Simulation summary

1. SnSi7Ge8 in Amm2, neutral V_Si (site 4 of 4), 32-site supercell: HSE06 calculated HOMO-LUMO gap 0.000 eV
2. Pb5Se4Te in I4/mmm: PBEsol (remark: doubtful: the gap is so narrow that the bands may be crossed or inverted) calculated E_g 0.14 eV
3. TiPtAu(110) surface in P4/nmm, 9.5-Å-thick slab: TM electron work function 4.77 eV
4. BaSrIn2I6 in R3: PBEsol m_h* (harmonic average over directions) 0.731 mₑ, shear modulus (VRH average) 2.66 GPa, VRH-averaged elastic modulus E 7.52 GPa, elastic stiffness c11 19.79 GPa, elastic stiffness c12 15.45 GPa, elastic stiffness c13 12.58 GPa